Within r2SCAN, MgNi5AsP (C2/c) is found to have a mean atomic volume of 12.6 Å3/atom.